A Bi atom occupying a Sr lattice site in Sr₂ZrSnO₆ (space group #87) (substituted fraction x = 1/6) was studied in DFT (PBEsol), where its cell length a equals 5.710 Å, its c equals 8.294 Å, its mean dopant-site bond length (CN = 8) equals 2.728 Å and its atomic volume change ΔΩ/Ω0 equals 0.097 %.
Within DFT-LDA, MnCoPt₃Ni₃ (space group #115) is found to have a cell length a of 3.621 Å and a c of 7.366 Å.
ordered BiSbSe₁.₅Te₁.₅ (space group #12) was studied in PBE+D3(BJ), where its cell length a equals 19.49 Å, its unit-cell edge length b equals 4.209 Å, its c equals 7.294 Å, its ρ equals 7.165 g/cm³, its mean distance to the closest neighbouring atom equals 2.901 Å and its conventional unit cell angle β equals 97.06 degrees.
Within DFT (PBE), a Pb atom occupying an Al lattice site in YAl₂N₃ (space group #164) (substituted fraction x = 1/8) is found to have a cell length a of 3.147 Å, a c of 7.738 Å, a mean dopant-site bond length (CN = 6) of 2.282 Å and an atomic volume change ΔΩ/Ω0 of 5.138 %.
AuAg₃In (space group #160) (ε_biaxial = +1.5%, strain plane (0001)) was studied in DFT (PBEsol), where its cell length a equals 3.024 Å and its c equals 34.39 Å.
A Mg atom occupying an In lattice site in ordered In₀.₅Ga₀.₂₅Al₀.₂₅Sb (space group #25) (substituted fraction x = 1/8) was studied in DFT (PBEsol), where its cell length a equals 4.436 Å, its unit-cell edge length b equals 8.900 Å, its c equals 6.385 Å, its mean dopant-site bond length (CN = 4) equals 2.765 Å and its atomic volume change ΔΩ/Ω0 equals -0.367 %.
Within DFT (PBEsol), AgInGe2O6 (space group R-3) is found to have a cell length a of 5.180 Å, a c of 17.66 Å, a ρ of 5.633 g/cm³, a mean distance to the closest neighbouring atom of 2.000 Å and a min. internuclear distance of 1.917 Å.
Within DFT (PBEsol), a Cd atom occupying an In lattice site in InGaO₃ (space group #161) (substituted fraction x = 1/8) is found to have a cell length a of 5.275 Å, a c of 13.81 Å, a mean dopant-site bond length (CN = 6) of 2.259 Å and an atomic volume change ΔΩ/Ω0 of 0.250 %.
ordered Sc₀.₈In₀.₂N (space group #139) was studied in DFT (PBE), where its cell length a equals 3.218 Å and its c equals 22.90 Å.
Within DFT (PBEsol), HfO2 (space group Pca21) is found to have a cell length a of 5.231 Å, a unit-cell edge length b of 5.026 Å, a c of 5.046 Å, a ρ of 10.54 g/cm³, a mean distance to the closest neighbouring atom of 2.068 Å and a min. internuclear distance of 2.040 Å. In experiments on HfO2 (phase not stated), the density is 10.2 g/cm³.
Within DFT (PBE), a S atom occupying a N lattice site (next to 3 Mo and 3 Nb) in NbMo₃C₂N₂ (space group #156) (+1.2% biaxial strain in the (0001) plane, 1/8 doping) is found to have a cell length a of 2.945 Å, a c of 11.55 Å, a mean dopant-site bond length (CN = 6) of 2.354 Å and an atomic volume change ΔΩ/Ω0 of 1.301 %.
Within DFT (PBE), CsO₃Cl (space group #160) is found to have a cell length a of 6.482 Å, a ρ of 3.333 g/cm³, a mean distance to the closest neighbouring atom of 1.869 Å and an average nearest-neighbor distance around Cs (CN = 9) of 3.325 Å. Experimentally, CsO3Cl (R3m) has a = 6.424, c = 8.254 Å and a density of 3.57 g/cm³.